Simulation summary

| formula | space group | method | remark | result |
|---|---|---|---|---|
| Rb2Ge3Br8 | C2/m, no. 12 | r2SCAN+rVV10 | - | volume 34.9 Å³/atom |
| BeSe2O5 | P-1, no. 2 | HSE06 | - | calculated least direct gap 4.81 eV; calculated band gap with spin-orbit coupling 4.76 eV |
| strontium gold zinc germanide Sr2Au4Zn3Ge | P-4m2, no. 115 | r2SCAN | - | interband ε2 (3 eV) 4.9; interband ε2 (5 eV) 4.9 |
| rubidium silver plutonium chloride Rb3Ag2PuCl9 | C2/m, no. 12 | r2SCAN+U | - | electrons per atom (filled shells, Rb 4p) 6.0; band centre from the Fermi level (filled shells, Rb 4p) -10.25 eV; electrons per atom (filled shells, Ag 4d) 9.8; band centre from the Fermi level (filled shells, Ag 4d) -2.49 eV; electrons per atom (filled shells, Pu 6d) 2.1; electrons per atom (filled shells, Pu 5f) 5.0 |
| NaAsS2 | P21/c, no. 14 | r2SCAN | - | mean Bader basin volume (Na) 9.6 Å³; mean Bader basin volume (As) 21.4 Å³; mean Bader basin volume (S) 31.8 Å³ |
| copper magnesium oxide CuMgO2 | P21/m, no. 11 | r2SCAN | - | gap slope with pressure -10.2 meV/GPa; calculated gap slope with log volume 0.89 eV; calculated least direct gap slope with log volume 0.93 eV; log moment slope with log volume 0.20; hydrostatic bulk modulus 86.7 GPa |
| Hf4MnIn3 intermetallic | P4/mmm, no. 123 | r2SCAN | - | mean Bader basin volume (Hf) 18.4 Å³; mean Bader basin volume (Mn) 18.3 Å³; mean Bader basin volume (In) 24.5 Å³ |
| Ba6Te2Se3S | C2/m | r2SCAN+rVV10 | - | formation energy -2.28 eV/atom |
| C10H18Cl2N2O4Zn | C2/c, no. 15 | r2SCAN+rVV10 | - | formation energy -0.49 eV/atom |
| magnesium titanium gallium nitride MgTi4GaN2 | P-6m2, no. 187 | r2SCAN | - | mean interband ε2 from 800 to 2500 nm 38 |
| MnRh2Cu | P4/mmm | r2SCAN | - | mean Bader basin volume (Mn) 10.1 Å³; mean Bader basin volume (Rh) 15.8 Å³; mean Bader basin volume (Cu) 11.0 Å³ |
| lithium ditungstate (Li2W2O7) | P-1, no. 2 | r2SCAN | - | gap slope with pressure -17.3 meV/GPa; calculated gap slope with log volume 1.07 eV; calculated least direct gap slope with log volume 0.94 eV; hydrostatic bulk modulus 61.8 GPa |
| YSc5 intermetallic | Cm, no. 8 | r2SCAN | - | resistivity times mean free path along worst axis 26.0 ×10⁻¹⁶ Ω m²; spin polarisation of current 22 % |
| rubidium mercury neptunium oxide Rb3HgNp2O9 | P-3m1, no. 164 | r2SCAN | - | energy above hull 67 meV/atom; cohesive energy 4.77 eV/atom; density 7.38 g/cm³; formation energy with spin-orbit coupling -2.344 eV/atom |
| calcium thallium nitride Ca7Tl3N2 | Cmmm, no. 65 | r2SCAN | metallic, and in good metals electrons carry most of the heat | bulk over shear modulus 1.44; longitudinal sound speed 4.18 km/s; transverse sound speed 2.51 km/s; mean sound speed 2.78 km/s; Debye temperature 285 K; minimum lattice thermal conductivity 0.61 W/(m K) |
| calcium iridium germanide Ca2Ir3Ge4 | Cmce, no. 64 | r2SCAN | - | volume 17.6 Å³/atom |
| delta-lithium aluminate | - | r2SCAN | - | bulk modulus 171 GPa |
| La3HfSb5 | P63/mcm | r2SCAN+rVV10 | - | colour CIELAB (L*) 75; colour CIELAB (a*) 0.00; colour CIELAB (b*) 0.00; colour CIELAB (C*) 0.00 |
| MgZrCdTl intermetallic | Pmmm, no. 47 | r2SCAN | - | formation energy -0.18 eV/atom |
| potassium lithium niobium fluoride K3Li2NbF9 | P-3m1, no. 164 | HSE06 | - | sizes of the largest moments within atomic spheres (Nb) 0.49 μB |
| Hf2AuZn16 | R3m | r2SCAN | - | resistivity times mean free path along worst axis 21.6 ×10⁻¹⁶ Ω m² |
| Nb2Cr3Ir intermetallic | P63/mmc, no. 194 | r2SCAN | With all its spins parallel, the crystal lies 46 meV per spin above this order in r2SCAN, which is far less than in the model. So its spins don't follow the model, and none of these values can be relied on | mean spins with what they induce (Cr) 1.31 μB |
| Cs2SbCl4F2 | P-1, no. 2 | r2SCAN+rVV10 shifted to the HSE06 gap | - | calculated onset above band gap 0.05 eV; onset of direct absorption at 10 per μm 1.15 eV; direct absorption at 589 nm 0.00 per μm; efficiency of an ideal solar cell 0.5 μm thick by direct absorption 7.5 % |
| Y6ZnAl5 intermetallic | Cmmm, no. 65 | r2SCAN | - | shear modulus 40.3 GPa; Young's modulus 101 GPa; Poisson ratio 0.25; density 4.36 g/cm³; hydrostatic bulk modulus 66.4 GPa; universal anisotropy index 2.9 |